Simulation summary

According to r2SCAN meta-GGA, CsCl-type FeCo has an isotropic aggregate V_S of 3.737 km/s and a θ_D from elastic constants of 549.2 K.

At the MACE-MPA-0 (machine-learned potential) level, a neutral vacant Al site (site 2 of 6) in Ti2CoAl3 in Pmm2, no. 25 (pure-element reservoirs, 48-atom supercell) shows a formation enthalpy of 1.8 eV.

At the DFT-LDA level, SnCuO2 in P4mm, no. 99 (remark: doubtful) shows an electronic density of states near the Fermi level (within about 0.4 eV) of 0.444 states/eV per atom.

At the DFT (PBEsol) level, Ta3NbN4 in C2, no. 5 shows a formation energy per atom of -1.3 eV atom⁻¹.

According to PET-MAD-S 1.6+D3(BJ) (machine-learned potential), Sb2SSeTe in R3m, no. 160 has an elastic constant C44 of 21.57 GPa and a Poisson's ratio from the Hill-averaged bulk and shear moduli of 0.275.

According to PET-OMat-S (machine-learned potential), a neutral Sn-on-Si antisite (site 1 of 6) in SnSi11 in P-4m2 (24-atom cell, Sn-rich) has a formation enthalpy of 0.6 eV.

At the HSE06 hybrid DFT level, SrCaSi in Pnma, no. 62 shows a calculated lowest direct bandgap of 0.871 eV.

According to r2SCAN meta-GGA, the (1 0 0) face of CoPdNiSi6 in Imm2, no. 44 (5.7-Å-thick slab) (remark: doubtful) has an electronic density of states near the Fermi level (within about 0.2 eV) of 0.494 states/eV per atom.